Computed values

compound & theory & remark & out-of-plane high-frequency dielectric constant of the film \\
\hline
TaC(100) covered by YOF(0001) & r²SCAN+rVV10 & this method missed its lab check & 3.11 \\